Computed values

SnSi2O6 (C2), -2.4% biaxial strain in the (001) plane, other dimensions held
functional: HSE06@PBE
calculated energy gap: 5.1 eV

tetragonal ordered In0.25Ga0.5Al0.25P (#115)
functional: GW (G₀W₀@PBEsol)
calculated energy gap: 1.9 eV

sinoite (Si2N2O), +1% biaxial strain in the (001) plane
functional: LDA
calculated energy gap: 4.9 eV

trigonal PdCo (#164)
functional: vdW-DF2
calculated energy gap: 0.0 eV
lab value: Pd0.5Co0.5 (alloy): band gap 0 eV (metallic, no gap)